Calculated properties

Calculations on Al substituting for Ni (6-fold site) in ScNi5 in P6/mmm (10% Al) with PBEsol (remark: doubtful: two programs disagree under PBEsol) yield a total magnetic moment per cell of 0.003 μB. Calculations on a substitutional Fe impurity at the Ga site (Fe_Ga) in chalcopyrite copper gallium sulfide (1 in 8) with HSE06 yield a computed largest energy gap near the Fermi level of 1.348 eV, a computed E_LUMO − E_HOMO of 1.348 eV, a total magnetic moment per cell of 5 μB and a highest spin moment of any atom of 3.847 μB. Measurements on undoped CuGaS2 (chalcopyrite, I-42d) find a band gap of 2.5 eV (298 K, direct). With HSE06, we obtain for the (010) surface of Sr2HgAsSb in Cmc21 (16.7 Å film) a surface energy γ of 0.65 J m-2. With GFN1-xTB (tight binding), we obtain for GaAl₅P₄As₂ in P3m1, no. 156 a bulk modulus of 68 GPa.